First-principles data

- KLiTa2O6 (Pmm2): PBE0@PBE calculated E_gap 4.7 eV